Calculations on a surface Zn atom (bonded to 2 O, and to 2 F of the adsorbate; 0.1 Å below the adsorbate-free surface's top heavy atom) beside reacted MoF6 (split into F5MoO (with O from the slab, on Zn) and F (on Zn)) on adsorbate-free wurtzite-type ZnO(10-10) (coverage 0.75 per nm²) with HSE06 ΔSCF on r2SCAN+rVV10 geometries (remark: its lab check passed, but had no case like this; its calibration, in a metal, may not carry over; other products may be lower) yield a Zn 2p3/2 binding energy (referenced to the vacuum level of the adsorbate-free surface, calibrated to one measured line) of 1027.18 eV.